First-principles data

rev-vdW-DF2 gives CHOH on EtCp-precovered Ir(211) (1.6 EtCp/nm²) (periodic surface cell of 1.82 square nanometres) a nearest surface Ir distance from adsorbate C of 2.08 Å, a d_C–H of the adsorbed species of 1.10 Å, a d_C–O of the adsorbed species of 1.37 Å and a d_O–H of the adsorbed species of 0.99 Å.